{"formula": "mixed H/Cl-terminated Ge(111), made from the one-H-per-top-Ge-atom surface by replacing 2.4 H per nm² with Cl", "case": "removal of one surface atom as GeCl2(g), 1.25 nm² cell", "xc": "r2SCAN+rVV10", "remark": "not checked against measurements; an upper bound", "E_rem, lowest value among the sites found, any ligands sourced from the surface [eV]": 4.86}